Calculated properties

a-InGaZnO4 (low density, 4.75 g/cc), O vacancy (charge +1; the missing O was bonded to 1 In and 2 Ga; nearest metals Ga at 1.9 Å, In at 2.2 Å, Ga at 2.6 Å, Zn at 3.2 Å and Zn at 3.3 Å)
functional: HSE06 on r²SCAN geometries
remark: not checked against measurements; a learned potential made the glass; this form is never the stable one in HSE06
RMS field spread σ_B of the whole In, Ga and H EPR hyperfine pattern about its center of gravity: 116.7 mT
overall ESR hyperfine broadening from In, Ga and H nuclei (standard deviation σ, single dominant nucleus excluded): 51.1 mT
spin participation ratio (as a fraction of a cell of about 170 atoms): 0.049

Ga2O3 (amorphous), O vacancy holding one H (charge 0; as H on metal; the missing O was bonded to 3 Ga; nearest metals Ga at 1.8 Å, Ga at 2.0 Å, Ga at 2.6 Å, Ga at 2.7 Å and Ga at 3.0 Å)
functional: HSE06 on r²SCAN geometries
remark: not checked against measurements; a learned potential made the glass; it may ionize in a larger cell; this form is never the stable one in HSE06
RMS field spread σ_B of the whole In, Ga and H EPR hyperfine pattern about its center of gravity: 117.4 mT
overall ESR hyperfine broadening from In, Ga and H nuclei (standard deviation σ, single dominant nucleus excluded): 15.2 mT
spin participation ratio (as a fraction of a cell of about 180 atoms): 0.031